Compound	Space group	System	Functional	Remark	Result
Fe3Ni	P4/mmm, #123	-	PBEsol+SOC	-	DOS near EF (about ±0.2 eV) 1.096 states/eV per atom; max. atomic spin moment ms 2.662 μ_B; largest single-atom μ_orb (magnitude) 0.058 μ_B
IrAgCu2Ga4	P3m1	-	DFT (r2SCAN)	-	DOS near EF (about ±0.2 eV) 0.216 states/eV per atom
Mo2Ag3Co3	Amm2, #38	-	OFR2	doubtful	DOS near EF (about ±0.2 eV) 0.959 states/eV per atom; spin polarization ratio near the Fermi energy -0.33 %; max. atomic spin moment ms 1.035 μ_B
HfZrLiCuSn4	Pmm2, #25	-	rSCAN	-	DOS near EF (about ±0.2 eV) 0.456 states/eV per atom
PbO2 (plumbic oxide)	I4_1/amd, #141	+3% biaxial (100) strain at constant perpendicular cell length	optPBE-vdW	-	DOS near EF (about ±0.2 eV) 0.766 states/eV per atom; E_strained − E_unstrained 17.06 meV per atom; average in-plane stress (tensile positive) 5.271 GPa
V2MoAl	P42/mmc	-1.5% uniaxial strain along [110], other dimensions held	rSCAN	-	DOS near EF (about ±0.2 eV) 1.313 states/eV per atom
HfTi2Al2N5	R-3m, #166	-	DFT (LDA)	-	DOS near EF (about ±0.2 eV) 0.259 states/eV per atom
Ba2Au2Zn	C2/m, #12	-	HSE03	-	DOS near EF (about ±0.2 eV) 0.613 states/eV per atom
Cr2TaMoC4	Pmm2, #25	-	DFT (r2SCAN)	-	DOS near EF (about ±0.2 eV) 0.478 states/eV per atom
Nb3Al2Mo4	P-3m1, #164	uniaxial strain ε = -1.5% along [1-100]	DFT (r2SCAN)	-	DOS near EF (about ±0.2 eV) 0.581 states/eV per atom; E_strained − E_unstrained 2.050 meV per atom; tension-positive uniaxial stress -2.783 GPa
Co7Al	Fm-3m, #225	biaxial ε∥ = -0.8%, (001) plane	DFT (PBEsol)	-	DOS near EF (about ±0.2 eV) 1.335 states/eV per atom; spin polarization ratio near the Fermi energy -62.04 %; max. atomic spin moment ms 1.482 μ_B; E_strained − E_unstrained 1.148 meV per atom; average in-plane stress (tensile positive) -1.968 GPa
Sc2Mn2Ga2C	C2/m, #12	biaxial ε∥ = -1.6%, (001) plane	DFT (PBEsol)	-	DOS near EF (about ±0.2 eV) 0.607 states/eV per atom; E_strained − E_unstrained 6.869 meV per atom; average in-plane stress (tensile positive) -4.865 GPa